Relaxed structures from a DFT study of Ni(dmap) adsorbed on Ni/Si-terminated NiSi(111) precovered with 10.4 O per nm²

They can include metastable forms and reference structures, such as a clean host or a free molecule. Learned potentials proposed many of the starting structures, and made any amorphous part.

A slab (C5H12NNi57O17Si64), relaxed in rev-vdW-DF2 with the first 68 atoms held:
156
Lattice="12.7812 0 0 -2.3901 12.0786 0 0 0 27.5" pbc="T T F"
Si 12.391 1.375 6
Si 5.402 4.395 6
Si 11.195 7.415 6
Si 4.207 10.434 6
Ni 7.761 0.351 6.214
Ni 0.773 3.371 6.214
Ni 6.566 6.391 6.214
Ni -0.422 9.41 6.214
Si 2.795 2.331 6.349
Si 8.588 5.351 6.349
Si 1.6 8.37 6.349
Si 7.393 11.39 6.349
Si 8.068 2.721 6.425
Si 1.08 5.741 6.425
Si 6.873 8.76 6.425
Si -0.115 11.78 6.425
Ni 10.09 1.681 6.56
Ni 3.102 4.701 6.56
Ni 8.895 7.721 6.56
Ni 1.907 10.74 6.56
Si 5.46 0.657 6.774
Si 11.253 3.677 6.774
Si 4.265 6.697 6.774
Si 10.058 9.716 6.774
Ni 4.741 2.824 7.511
Ni 10.534 5.844 7.511
Ni 3.546 8.863 7.511
Ni 9.339 11.883 7.511
Ni 1.213 1.257 7.78
Ni 7.007 4.277 7.78
Ni 0.018 7.296 7.78
Ni 5.811 10.316 7.78
Si 7.483 0.404 8.517
Si 0.494 3.424 8.517
Si 6.288 6.443 8.517
Si -0.701 9.463 8.517
Ni 8.646 2.4 8.731
Ni 1.658 5.42 8.731
Ni 7.451 8.439 8.731
Ni 0.463 11.459 8.731
Si 10.668 1.36 8.866
Si 3.16 1.75 8.942
Si 3.68 4.379 8.866
Si 8.953 4.77 8.942
Si 9.473 7.399 8.866
Si 1.965 7.789 8.942
Si 2.485 10.419 8.866
Si 7.758 10.809 8.942
Ni 5.182 0.71 9.077
Ni 10.975 3.73 9.077
Ni 3.987 6.749 9.077
Ni 9.78 9.769 9.077
Si 6.345 2.706 9.291
Si -0.643 5.725 9.291
Si 5.15 8.745 9.291
Si -1.838 11.765 9.291
Ni -0.167 1.853 10.028
Ni 5.627 4.873 10.028
Ni -1.362 7.892 10.028
Ni 4.432 10.912 10.028
Ni 9.087 0.286 10.296
Ni 2.099 3.305 10.296
Ni 7.892 6.325 10.296
Ni 0.903 9.345 10.296
Si 8.368 2.453 11.033
Si 1.38 5.472 11.033
Si 7.173 8.492 11.033
Si 0.185 11.512 11.033
Ni 3.713 1.439 11.179
Ni 9.509 4.43 11.223
Ni 2.52 7.524 11.232
Si 2.837 9.851 11.319
Si 4.54 6.447 11.43
Ni 8.344 10.441 11.38
Si 5.673 0.378 11.472
Si 10.975 0.699 11.48
Si 11.596 3.459 11.476
Si 3.955 3.801 11.474
Ni -0.915 5.721 11.504
Si 9.851 6.711 11.497
Ni 4.834 8.737 11.51
Ni 6.014 2.721 11.611
Si 10.38 9.363 11.574
Ni -2.121 11.742 11.596
Si 1.531 1.652 11.674
Si 6.092 10.71 11.748
Si 7.277 4.731 11.844
Si 0.29 7.78 11.78
Ni 7.62 0.858 12.359
Ni 6.533 6.859 12.451
Ni 0.886 3.897 12.634
Ni 2.885 5.488 12.736
Ni -0.446 10.053 12.704
Ni 1.767 11.274 12.662
Ni 9.972 2.345 12.786
Ni 8.68 8.173 12.812
Ni 12.416 1.81 12.944
Ni 5.309 4.868 12.991
Ni 11.247 7.689 13.127
Ni 4.226 10.623 13.101
Ni 4.216 2.549 13.368
Si 3.472 8.465 13.441
Ni 8.959 11.726 13.591
Ni 1.5 7.593 13.737
Si 8.655 3.829 13.831
Ni 6.555 11.605 13.778
Si -1.618 11.733 13.934
Si 6.419 1.995 13.96
Si 1.941 2.269 14.031
Si 7.933 6.603 14.235
O -0.179 6.691 14.296
Si 8.117 9.722 14.268
Si 0.292 5.131 14.469
Si 1.071 9.716 14.521
Si 11.181 2.903 14.559
O 8.914 5.303 14.562
O 7.446 3.075 14.712
Si 5.325 6.39 14.728
O 4.683 8.05 14.739
Si -1.544 9.337 14.675
O 1.683 0.798 14.805
Si 2.99 4.811 14.857
Si 5.379 9.785 14.902
O 3.061 3.094 15.034
Si 3.395 11.387 15.028
O 5.889 0.953 15.181
O 11.812 4.281 15.169
Si 10.229 0.474 15.335
O 6.89 9.334 15.391
O 6.797 6.546 15.479
O 1.899 10.839 15.469
O 1.538 5.139 15.601
O -0.149 9.302 15.627
O 4.239 5.553 15.69
Ni 9.764 10.61 15.716
O 10.744 1.969 15.877
O 4.475 10.567 16.059
O 8.25 11.584 16.664
H -0.375 10.903 17.291
H -1.084 8.644 17.494
H 0.904 0.181 17.608
N 10.408 10.319 17.677
H 9.977 8.248 17.816
C -1.222 11.235 17.901
H 11.608 0.745 18.024
C 8.555 11.942 18.035
C 10.801 8.934 18.05
H 9.178 1.065 18.348
H 8.544 9.874 18.547
C 9.264 10.708 18.552
H 6.572 11.409 18.714
C 9.661 0.177 18.779
H -0.938 11.223 18.97
H 11.017 8.887 19.133
H 9.623 10.857 19.587
H 9.875 0.387 19.837

A slab (Ni56O16Si64), relaxed in rev-vdW-DF2 with the first 68 atoms held:
136
Lattice="12.7812 0 0 -2.3901 12.0786 0 0 0 27.5" pbc="T T F"
Si 12.391 1.375 6
Si 5.402 4.395 6
Si 11.195 7.415 6
Si 4.207 10.434 6
Ni 7.761 0.351 6.214
Ni 0.773 3.371 6.214
Ni 6.566 6.391 6.214
Ni -0.422 9.41 6.214
Si 2.795 2.331 6.349
Si 8.588 5.351 6.349
Si 1.6 8.37 6.349
Si 7.393 11.39 6.349
Si 8.068 2.721 6.425
Si 1.08 5.741 6.425
Si 6.873 8.76 6.425
Si -0.115 11.78 6.425
Ni 10.09 1.681 6.56
Ni 3.102 4.701 6.56
Ni 8.895 7.721 6.56
Ni 1.907 10.74 6.56
Si 5.46 0.657 6.774
Si 11.253 3.677 6.774
Si 4.265 6.697 6.774
Si 10.058 9.716 6.774
Ni 4.741 2.824 7.511
Ni 10.534 5.844 7.511
Ni 3.546 8.863 7.511
Ni 9.339 11.883 7.511
Ni 1.213 1.257 7.78
Ni 7.007 4.277 7.78
Ni 0.018 7.296 7.78
Ni 5.811 10.316 7.78
Si 7.483 0.404 8.517
Si 0.494 3.424 8.517
Si 6.288 6.443 8.517
Si -0.701 9.463 8.517
Ni 8.646 2.4 8.731
Ni 1.658 5.42 8.731
Ni 7.451 8.439 8.731
Ni 0.463 11.459 8.731
Si 10.668 1.36 8.866
Si 3.16 1.75 8.942
Si 3.68 4.379 8.866
Si 8.953 4.77 8.942
Si 9.473 7.399 8.866
Si 1.965 7.789 8.942
Si 2.485 10.419 8.866
Si 7.758 10.809 8.942
Ni 5.182 0.71 9.077
Ni 10.975 3.73 9.077
Ni 3.987 6.749 9.077
Ni 9.78 9.769 9.077
Si 6.345 2.706 9.291
Si -0.643 5.725 9.291
Si 5.15 8.745 9.291
Si -1.838 11.765 9.291
Ni -0.167 1.853 10.028
Ni 5.627 4.873 10.028
Ni -1.362 7.892 10.028
Ni 4.432 10.912 10.028
Ni 9.087 0.286 10.296
Ni 2.099 3.305 10.296
Ni 7.892 6.325 10.296
Ni 0.903 9.345 10.296
Si 8.368 2.453 11.033
Si 1.38 5.472 11.033
Si 7.173 8.492 11.033
Si 0.185 11.512 11.033
Ni 3.717 1.437 11.2
Ni 9.506 4.449 11.228
Ni 2.532 7.516 11.257
Si 2.837 9.864 11.331
Ni 8.33 10.454 11.286
Si 10.956 0.71 11.43
Si 5.741 0.395 11.5
Si 11.596 3.459 11.472
Si 3.977 3.793 11.472
Ni -0.94 5.714 11.492
Si 4.57 6.461 11.454
Ni 4.824 8.741 11.514
Si 10.339 9.385 11.544
Ni -2.165 11.742 11.546
Ni 6.039 2.705 11.636
Si 9.772 6.732 11.584
Si 1.501 1.662 11.672
Si 0.311 7.748 11.735
Si 6.08 10.703 11.738
Si 7.284 4.737 11.864
Ni 7.729 0.833 12.46
Ni 6.594 6.9 12.489
Ni -0.396 10.021 12.632
Ni 0.843 3.853 12.663
Ni 2.881 5.467 12.745
Ni 1.798 11.308 12.661
Ni 9.945 2.425 12.799
Ni 12.313 1.692 12.961
Ni 5.318 4.909 12.996
Ni -1.526 7.71 13.016
Ni 8.738 8.297 13.121
Ni 4.199 10.61 13.156
Ni 4.249 2.583 13.385
Si 3.414 8.468 13.447
Si -1.478 11.786 13.739
Ni 1.391 7.713 13.773
Ni 9.169 10.981 13.774
Si 8.562 3.826 13.867
Ni 6.512 11.23 13.861
Si 6.417 1.9 14.011
Si 1.98 2.312 14.022
Si 10.371 0.731 14.326
Si 7.915 6.596 14.329
O -0.225 6.713 14.283
Si 10.859 9.452 14.393
Si 0.285 5.17 14.481
Si 11.17 3.011 14.557
O 8.869 5.276 14.622
Si 7.721 9.537 14.633
O 1.693 0.817 14.735
Si 0.702 9.689 14.661
O 7.401 3.02 14.767
Si 5.288 6.364 14.769
O 4.627 8.019 14.763
Si 2.982 4.812 14.889
Si 3.182 11.313 15.035
O 3.07 3.104 15.065
Si 5.253 9.692 15.131
O 5.773 0.879 15.19
O 11.813 4.329 15.232
O 1.63 10.851 15.426
O 6.746 6.507 15.53
O 10.822 1.769 15.613
O 1.53 5.177 15.6
O -0.711 9.483 15.591
O 4.217 5.538 15.735
O 6.678 9.233 15.917
O 4.178 10.468 16.119
